## HfO2(-111) (monoclinic, fluorinated surface, 18.3 F/nm²), ligand transfer F* + SiCl2(CH3)2 → Cl* + SiFCl(CH3)2, which hands Cl to a top Hf atom (originally bonded to 5 F and 3 O), cell area 1.31 nm²
RPBE//r2SCAN+rVV10 results
remark: r2SCAN+rVV10 missed its lab check on barriers; a lower path may exist; includes a rearrangement after desorption; the starting site has a lower form; the surface is metastable, as it has a lower form
overall barrier including desorption (largest rise from any state to a later one): 2.27 eV